Formula	Symmetry	System	Functional	Remark	Result
ZnInGaO4	R3m	Ti_{Zn}, orientationally averaged, ordered configuration, 1×10²⁰ cm⁻³ defects in the +2 charge state, without scattering by free carriers	r2SCAN + T-matrix and Boltzmann transport	this method missed its lab check on dopants that give free carriers; the defect's scattering is probably a little low; the real, disordered material conducts heat much less well	κ_L (300 K, defect IFC perturbation only) 21.7 W/(m·K)
non-crystalline In-Ga oxide of metal composition In:Ga = 1:1	-	nearest metal to an H on metal at an O vacancy holding two H (charge +2)	LAK on r2SCAN geometries	such values missed their lab check; a learned potential made the glass; some sites aren't minima in HSE06	arithmetic mean of the unsigned ⁷¹Ga quadrupole couplings C_Q (eQV_zz/h) at 4 such gallium sites 19.6 MHz; lower end of the range of unsigned ⁷¹Ga quadrupole couplings C_Q at 4 such gallium sites 14.0 MHz; ⁷¹Ga QCC magnitude (C_Q), max. of 4 sites where the metal is Ga 24.4 MHz; 1σ spread in the absolute ⁷¹Ga quadrupole coupling constant C_Q across 4 sites where the atom is Ga 5.6 MHz
free-standing (110)-cut membrane of rutile-structured TiO2 (P42/mnm) comprising 2 cationic layers	-	bare surfaces	one-shot HSE06 on r2SCAN+rVV10 orbitals and geometries	not checked against measurements; one-shot gaps come out too wide in this compound; the k-mesh can miss a band edge	mean of the top- and bottom-surface EAs 4.10 eV; computed band gap (counting any surface states) 4.4 eV
the gas-phase reaction TeHEt → Te + C2H6	-	-	transition-state theory on ωB97M-V//PBE0-D3(BJ)	not checked against measurements; the products need a change of spin	decadic logarithm of k∞ in s⁻¹ at a temperature of 200 °C -4.9; decadic logarithm of k∞ in s⁻¹ at a temperature of 300 °C -1.7; decadic logarithm of k∞ in s⁻¹ at a temperature of 400 °C 0.5
TiSi2(001) (Strukturbericht C54, clean surface)	-	Cl atom (in Cl2Si2; bonded to Si; one of 2 alike) of reacted Si2Cl6 (split into Cl2Si2 (on Si and Ti), 3 × Cl (on Ti) and Cl (on Si and Ti)), adsorbed at an areal density of 0.64/nm²	PBEsol ΔSCF on r2SCAN+rVV10 geometries	its lab check passed, but had no case like this; the thin slab distorts; the surface is metastable, as it has a lower form; other products may be lower	Cl 2p3/2 binding energy (referenced to the Fermi level, calibrated to one measured line) 198.83 eV
gas-phase dissociative ionization e⁻ + InH3(NCMe) → InH3⁺ (as loosely held pieces) + MeCN + 2 e⁻	-	NCMe: acetonitrile	ωB97M-V//ωB97X-D3(BJ)	not checked against measurements	0 K thermochemical limit for the reaction 10.18 eV
(-111)-oriented monoclinic HfO2 after surface hydroxylation (2.3 × 10¹⁴ terminal and 2.3 × 10¹⁴ bridging OH groups/cm²)	-	Hf atom (in HfI2; bonded to 2 I, and to 3 O of the surface) of the adsorbed product of the step O-H* + O-HfI3* → (O)2HfI2* + HI (earlier: HfI4 binds at O-H and loses I as HI), adsorbed at an areal density of 0.76/nm²	r2SCAN ΔSCF on r2SCAN+rVV10 geometries	its lab check passed, but had no case like this; its calibration, in a metal, may not carry over; the product may have lower forms; less sure for a transition metal in a compound	Hf 4f7/2 core-level binding energy (CLBE, from the surface's pre-adsorption vacuum level, aligned to one measured peak) 21.07 eV
α-cristobalite SiO2(101) with 4.9 Q³ silanols/nm²	-	C atom (in a molecule with no bond to the surface; bonded to H, O and 2 C) of intact adsorbed iPrOH, adsorbed at an areal density of 0.61/nm²	HSE06 ΔSCF on r2SCAN+rVV10 geometries	its lab check passed, but had no case like this	C 1s core-level binding energy (CLBE, from the surface's pre-adsorption vacuum level, aligned to one measured peak) 292.57 eV
W(CO)6 adsorbed on hydroxylated hexagonal La2O3(0001), with 10.0 OH per nm²	-	coverage 0.83 per nm², intact	r2SCAN+rVV10	not checked against measurements; one of several forms of this termination; the surface is metastable, as it has a lower form; a bond of the surface opens	E_ads (negative for stable adsorption) -1.50 eV
the reaction CH3C(O)2CHC(CH3)O* → CH3C(O)2CHC(CH2)O* + H* on Rh(211)	-	-	harmonic transition-state theory on r2SCAN+rVV10//rev-vdW-DF2	the same calculation in rev-vdW-DF2 missed its lab check on barriers; the slab's lower magnetic state isn't used	log10(k_f/s⁻¹) at 200 °C 10.7; log10(k_f/s⁻¹) at 300 °C 11.0; log10(k_f/s⁻¹) at 400 °C 11.2; log10 k_b (s⁻¹ per site, unit coverages) at 300 °C 5.6
the reaction cyclo[C(CHCH)CHCHCHCHCH]* → cyclo[C(CHCH)CCHCHCHCH]* + H* on Mo(321)	-	-	harmonic transition-state theory on RPBE//rev-vdW-DF2	-	log10(k_f/s⁻¹) at 200 °C 2.5; log10(k_f/s⁻¹) at 300 °C 4.3; log10(k_f/s⁻¹) at 400 °C 5.6; log10 k_b (s⁻¹ per site, unit coverages) at 300 °C 4.0
Σ11 (113)[1-10] symmetric tilt grain boundary in rock-salt MgO	-	-	RPA	not checked against measurements; a coarse k-mesh	γ_GB 2.826 J m-2
Si	-	Al_{Si}-Au_{Si}, spin-1/2 center with charge +1, near-Cs symmetry	DD-PBE0 on HSE06 geometries	-	sum of Al atomic spin populations 0.02 electrons; sum of Au atomic spin populations 0.13 electrons; sum of Si atomic spin populations 0.85 electrons
cubic In2O3 (space group Ia-3) in which Zr replaces 3.12% of the In atoms (9.5×10²⁰ cm⁻³)	-	dopants: neutral and periodic, site neighbors: 6 O, lattice: undoped r2SCAN, site symmetry: 2, SOC: off	LAK on r2SCAN geometries	the same calculation in HSE06 missed its lab check; another form is close in energy, and other methods may prefer it	computed Δ(E_C − E_V) of the pristine host with the same density n of jellium-compensated electrons -0.006 eV; optical band gap widening (undoped host, same electron concentration, jellium background) 1.180 eV; optical mass of the pristine host at the same free-electron density with compensating jellium 0.392 m₀; unscreened plasma energy ħω_p of the undoped host at the same electron density in jellium 1.83 eV
gas-phase reaction Ru(CH3)Cp(CO)2 → Ru(CH3)(CO)2 + Cp	-	-	rev-vdW-DF2//PBE0-D3(BJ)	not checked against measurements	Δ_rH(298 K) 420.2 kJ/mol
Si–Si bond cleavage by aqueous F⁻ at the (100)-like Si(OH)F-Si edge site of the H-terminated Si10 cage cluster	-	3 additional explicit water molecules, 1 M etchant, associative mechanism	PBE0-D3(BJ)/SMD//B3LYP-D4	this method missed its lab check; in ωB97M-V/SMD it lies below a neighboring minimum, so is no barrier from that side	G_rel of the 1st TS (forming Si–F bond, 25 °C, zero at separated reactants) 27.8 kJ/mol